Formula & Symmetry & Case & Theory & Remark & E$_{vac}$ − E$_{CBM}$ [eV] & experimental value \\
\hline
K$_{3}$DyAs$_{2}$S$_{8}$ & No. 15 & (010) slab, outermost layer half a layer of K, subsurface KS$_{2}$, from the bulk band edges & HSE & 4f levels left out & 2.45 & - \\
ordered Mg$_{0.25}$Hg$_{0.75}$Se & No. 215 & (110) slab, outermost layer Hg$_{2}$Se$_{2}$, subsurface MgHgSe$_{2}$, from the bulk band edges & HSE & - & 5.37 & - \\
CaAgGe2O6 & C2/c & (110) surface, ending in O over Ca, from the bulk band edges & HSE & - & 5.13 & - \\
NaFeZr2F11 & C2/m & (11-1) surface, ending in F over F and Zr, from the bulk band edges & HSE & - & 2.63 & - \\
Ba$_{4}$FeRuO$_{8}$ & No. 65 & (010) slab, outermost layer Ba$_{2}$O$_{2}$, subsurface FeRuO$_{4}$, from the bulk band edges & r2SCAN+U & - & 1.85 & - \\
Cs$_{3}$(B$_{12}$H$_{12}$)Cl & No. 166 & (11$\bar{2}$0) slab, outermost layer half a layer of Cs, subsurface 2 H, from the bulk band edges & HSE & - & -0.19 & - \\
magnesium bromide & No. 164 & (10$\bar{1}$0) slab, outermost layer Br, subsurface Mg, from the bulk band edges & r2SCAN+rVV10 & - & 2.68 & - \\
chromium tetrafluoride & No. 15 & (310) slab, outermost layer F, subsurface half a layer of F, F, half a layer of F, F, F, Cr$_{2}$F, 2 F, half a layer of F, F, 2 Cr, 3 F, half a layer of F and F, from the bulk band edges & HSE & - & 7.62 & - \\
RbNaLi$_{6}$Si$_{2}$O$_{8}$ & No. 12 & (20$\bar{3}$) slab, outermost layer Li (out of Li$_{2}$Si), subsurface Rb$_{0.5}$O$_{2}$ (out of RbNaLi$_{2}$O$_{6}$), O, LiSi (out of Li$_{2}$Si), Li (out of Li$_{2}$Si), Rb$_{0.5}$NaLi$_{2}$O$_{4}$ (out of RbNaLi$_{2}$O$_{6}$), O, LiSi (out of Li$_{2}$Si) and Li$_{2}$Si, from the bulk band edges & HSE & - & -0.81 & - \\
Bi$_{3}$NbO$_{7}$ & No. 2 & (001) slab, outermost layer half a layer of Bi, subsurface O, Bi and O, from the bulk band edges & HSE & - & 2.18 & - \\
ordered Hg$_{0.25}$Cd$_{0.75}$Te & No. 215 & (100) slab, outermost layer Hg (out of HgCd), subsurface 2 Te, from the bulk band edges & HSE & - & 4.31 & - \\
Ru$_{2}$HfSi & No. 225 & (111) slab, outermost layer half a layer of Ru, subsurface Hf, from the bulk band edges & r²SCAN & - & 3.07 & - \\
pyrochlore bismuth platinate & - & (110) slab, outermost layer BiPtO$_{3}$, subsurface 2 O, from the bulk band edges & r²SCAN & - & 4.16 & - \\
SrB4S7 & Pmn21 & (010) surface, ending in 2 S over SrB2S, from the bulk band edges & HSE & - & 2.39 & - \\
ZnMnAl$_{4}$Se$_{8}$ & No. 81 & (110) slab, outermost layer ZnAlSe$_{2}$ (out of ZnMnAl$_{2}$Se$_{4}$), subsurface Al$_{2}$Se$_{4}$, from the bulk band edges & r2SCAN+rVV10 & - & 3.93 & - \\
vlodavetsite (Ca$_{2}$Al(SO$_{4}$)$_{2}$ClF$_{2}$·4H$_{2}$O) & - & (001) slab, outermost layer 4 O, subsurface Ca, from the bulk band edges & r²SCAN & - & 0.89 & - \\
BeSiAsP & No. 24 & (001) slab, outermost layer half a layer of As, subsurface BeSi, from the bulk band edges & r²SCAN & - & 4.61 & - \\
Ge8Se7S & P-1 & (001) surface, ending in 4 Ge over Se3S, from the bulk band edges & HSE & - & 3.58 & - \\
tetragonal PdCs$_{2}$I$_{2}$Br$_{4}$(1 0 1) surface & I4/mmm & outermost layer Cs, subsurface 2 Br, from the bulk band edges & HSE & - & 4.55 & - \\
Li$_{2}$U$_{3}$O$_{7}$(PO$_{4}$)$_{2}$ & No. 141 & (103) slab, outermost layer O, subsurface Li, UO$_{3}$ (out of U$_{2}$O$_{5}$), O, P, O, UO$_{2}$ (out of U$_{2}$O$_{5}$), O, OP and UO$_{4}$, from the bulk band edges & r²SCAN & - & 3.49 & - \\
Hf3SiO8 & P-43m & (110) surface, ending in HfSiO4 over 2 O, from the bulk band edges & r²SCAN & - & 2.25 & - \\
BaCaV$_{2}$O$_{7}$ & No. 62 & (001) slab, outermost layer O, subsurface O and O, from the bulk band edges & r²SCAN & - & 4.11 & - \\
Ca$_{2}$V$_{3}$O$_{8}$ & No. 12 & (110) slab, outermost layer O, subsurface O and CaV, from the bulk band edges & HSE & - & 3.51 & - \\
CoCr2Se4 & C2/m & (100) surface, ending in Cr over Se, from the bulk band edges & r²SCAN & - & 5.96 & - \\
PtAsP & No. 198 & (110) slab, outermost layer As, subsurface Pt$_{2}$AsP, from the bulk band edges & r²SCAN & - & 4.39 & - \\
Ba$_{3}$Si$_{6}$O$_{9}$N$_{4}$ & No. 143 & (10$\bar{1}$0) slab, outermost layer O, subsurface SiO, from the bulk band edges & HSE & - & 0.83 & - \\
ordered GaSb$_{0.5}$P$_{0.5}$ & No. 122 & (101) slab, outermost layer Sb, subsurface Ga, from the bulk band edges & HSE & - & 3.10 & - \\
antimony(III) selenide & No. 12 & (201) slab, outermost layer Se, subsurface Se, Sb, Sb and Se, from the bulk band edges & HSE & - & 4.69 & Sb2Se3 (Pnma): electron affinity = 4.15 eV \\
YAl$_{7}$N$_{8}$ & No. 8 & (021) slab, outermost layer YAl$_{3}$N$_{4}$, subsurface N, from the bulk band edges & r²SCAN & - & 0.49 & - \\
BaTe3 & P-421m & (110) surface, ending in half a plane of Ba over Te, from the bulk band edges & HSE & - & 2.12 & - \\
Te$_{2}$Se & No. 160 & (11$\bar{2}$0) slab, outermost layer half a layer of Te$_{2}$Se, subsurface Te$_{2}$Se, from the bulk band edges & r2SCAN+rVV10 & - & 4.72 & - \\
strontium indate & No. 62 & (101) slab, outermost layer O (out of InO), subsurface O, In (out of InO) and Sr, from the bulk band edges & r²SCAN & - & 4.28 & - \\